Formula & Case & Functional & Remark & Harmonic free energy of adsorption at 10 Pa (200 °C) [eV] & Harmonic free energy of adsorption at 10 Pa (300 °C) [eV] & Harmonic free energy of adsorption at 10 Pa (400 °C) [eV] \\
\hline
AlCl3 adsorbed on the (110) facet of Al3Ti with Al as the terminating layer & - & r2SCAN+rVV10//rev-vdW-DF2 & the same calculation in rev-vdW-DF2 missed its lab check on binding energies & -0.89 & -0.65 & -0.40 \\
H$_{2}$ adsorbed on the Ru(10$\bar{1}$1) surface & - & optB88-vdW//rev-vdW-DF2 & the same calculation in rev-vdW-DF2 missed its lab check on binding energies; some starts fell apart, so it may be short-lived & 0.46 & 0.65 & 0.84 \\
HCN/CoSi$_{2}$(111) (Si-terminated) & - & RPBE//rev-vdW-DF2 & the same calculation in rev-vdW-DF2 missed its lab check on binding energies & 0.56 & 0.82 & 1.08 \\
atomic F adsorbed on Si/Ti-terminated C54-TiSi2(131) (axes a < b < c) & - & optB88-vdW//rev-vdW-DF2 & the same calculation in rev-vdW-DF2 missed its lab check on binding energies & -4.90 & -4.69 & -4.49 \\
SiF4 adsorbed on Mo(111) & - & optB88-vdW//rev-vdW-DF2 & the same calculation in rev-vdW-DF2 missed its lab check on binding energies & 0.68 & 0.89 & 1.09 \\
SiH$_{2}$Cl$_{2}$/HfSi(210) (Si termination, lattice parameters b < c < a) & - & rev-vdW-DF2 & this method missed its lab check on binding energies & -0.48 & -0.23 & 0.03 \\
C2H2 adsorbed on Ir(111) & - & optB88-vdW//rev-vdW-DF2 & the same calculation in rev-vdW-DF2 missed its lab check on binding energies & -1.61 & -1.35 & -1.09 \\
SiF2 adsorbed on Si-terminated tetragonal WSi2(112) & - & optB88-vdW//rev-vdW-DF2 & the same calculation in rev-vdW-DF2 missed its lab check on binding energies & -0.51 & -0.25 & 0.01 \\
SiF$_{3}$N(CH$_{3}$)$_{2}$ on Ni-terminated δ-Ni$_{2}$Si(100), indexed with b < a < c & - & rev-vdW-DF2 & this method missed its lab check on binding energies & 0.31 & 0.59 & 0.87 \\
MoO$_{2}$I bound to the silicon-terminated (10$\bar{1}$1) face of hexagonal-phase MoSi$_{2}$ & - & RPBE//rev-vdW-DF2 & the same calculation in rev-vdW-DF2 missed its lab check on binding energies & -1.77 & -1.46 & -1.15 \\
HI adsorbed on IrAl(110) exposing both Al and Ir atoms & - & rev-vdW-DF2 & this method missed its lab check on binding energies & 0.46 & 0.68 & 0.89 \\
HMe-amd adsorbed on Ni/Si-terminated NiSi(111) & HMe-amd: N,N'-dimethylacetamidine & RPBE//rev-vdW-DF2 & the same calculation in rev-vdW-DF2 missed its lab check on binding energies & 0.62 & 0.94 & 1.26 \\
F* on Rh(211) & - & rev-vdW-DF2 & this method missed its lab check on binding energies & -3.31 & -3.10 & -2.90 \\
C$_{2}$H$_{2}$/Mo$_{3}$Si(110) (Si-terminated) & - & optB88-vdW//rev-vdW-DF2 & the same calculation in rev-vdW-DF2 missed its lab check on binding energies & -0.95 & -0.69 & -0.43 \\
cyclo[CH(SiI$_{3}$)CHCHCHCH]/CsCl-type RuSi(110) (Ru/Si termination) & - & r2SCAN+rVV10//rev-vdW-DF2 & the same calculation in rev-vdW-DF2 missed its lab check on binding energies & -0.11 & 0.21 & 0.54 \\
AlH(N(CH3)2)2 adsorbed on Al-terminated RuAl(100) & - & RPBE//rev-vdW-DF2 & the same calculation in rev-vdW-DF2 missed its lab check on binding energies & -0.36 & -0.03 & 0.29 \\
Al(acac)Cl2 adsorbed on Al-terminated θ-CuAl2(001) & acac: acetylacetonate & rev-vdW-DF2 & this method missed its lab check on binding energies; an adsorbate has partly split & -0.55 & -0.24 & 0.07 \\
CH$_{3}$CHNCH$_{3}$ adsorbate on Si-terminated RhSi(011) with the MnP structure (lattice axes b < a < c) & - & optB88-vdW//rev-vdW-DF2 & the same calculation in rev-vdW-DF2 missed its lab check on binding energies & -0.31 & -0.05 & 0.20 \\
AlH$_{3}$ adsorbed on the W(110) surface & - & optB88-vdW//rev-vdW-DF2 & the same calculation in rev-vdW-DF2 missed its lab check on binding energies & -2.16 & -1.92 & -1.69 \\